Calculated properties

At the PBEsol + transition-state theory with r²SCAN vibrations level, IrAl in Pm3̄m (Ir-rich by 0.2 at.%) (remark: the same calculation in r2SCAN missed its lab check on diffusion in compounds; pairs of vacancies form at almost no cost in this crystal; a lower path may exist) shows a local Arrhenius slope −kB ∂ln D/∂(1/T) at 300 °C for net-transport, non-tracer D of whole formula units of 3.34 eV, a base-10 logarithm of the diffusion coefficient for net transport of the compound as whole formula units, non-tracer, in cm²/s, at 100 °C of -47.7, a base-10 logarithm of the diffusion coefficient for net transport of the compound as whole formula units, non-tracer, in cm²/s, at 300 °C of -32.0, a base-10 logarithm of the diffusion coefficient for net transport of the compound as whole formula units, non-tracer, in cm²/s, at 400 °C of -27.6 and a pre-exponential term in the Arrhenius fit of the net-transport diffusivity of entire formula units (not a tracer diffusivity) of 0.002 cm²/s.